Li-Lu-Ni-Pb compound LiLuNiPb (F4̄3m, cubic)
functional: PET-OMat-S (machine-learned potential)
remark: without LO-TO splitting
highest zone-center phonon: 349 cm⁻¹

Ag-Au-Sn compound AgAu₄Sn (F4̄3m, cubic)
functional: PBEsol
remark: without LO-TO splitting
highest zone-center phonon: 228 cm⁻¹

Ti-V-Mo compound TiV₄Mo (F4̄3m, cubic)
functional: PET-OMat-S (machine-learned potential)
remark: without LO-TO splitting
highest zone-center phonon: 371 cm⁻¹

ZrNbSi2Bi2 (P4mm)
functional: PBEsol
remark: without LO-TO splitting
highest zone-center phonon: 330 cm⁻¹

Ta-Mo-Pt compound TaMoPt₄ (Pmmm, orthorhombic)
functional: MACE-MPA-0 (machine-learned potential)
remark: without LO-TO splitting
highest zone-center phonon: 169 cm⁻¹

Hf-Au-Ga compound HfAuGa (P6̄2m, hexagonal)
functional: HSE06
remark: without LO-TO splitting
highest zone-center phonon: 178 cm⁻¹

Mo2CrPtN (P4/mmm)
functional: PBEsol
remark: without LO-TO splitting
highest zone-center phonon: 662 cm⁻¹

Co4Pd5In (P4/mmm)
functional: PBEsol
remark: without LO-TO splitting
highest zone-center phonon: 236 cm⁻¹